First-principles data

Q: What does PBEsol give for CsScCdI6 in P312?
A: The atomic volume is 46.6 A^3/atom.

Task: estimate the PET-MAD-S 1.6 (machine-learned potential) result for orthorhombic Cu₂SiSe₂Te in Imm2, No. 44.
Answer: atomic volume 22.5 A^3/atom

Task: estimate the r2SCAN result for rhombohedral ordered CaS₀.₅Se₀.₅ in R3̄m, No. 166.
Answer: atomic volume 24.7 A^3/atom

Q: What does SevenNet-l3i5 (machine-learned potential) give for orthorhombic PtCo₃Ru₂V₂ in Fmmm, No. 69?
A: The atomic volume is 12.7 A^3/atom.